Computed values

TASK predicts that O vacancy near the amorphous HfO2/amorphous InGaZnO4 interface (within non-crystalline InGaZnO4, 2.0 Å from interface no. 2) (remark: one site in one model; the glass itself may hold the carrier; a nearby site is lower; a lower state of another sort isn't counted; a lower structure may be missing; the same calculation in HSE06 missed its lab check) has a thermodynamic charge-state transition energy (+2/0) measured from the valence band top of amorphous InGaZnO4 of 2.26 eV.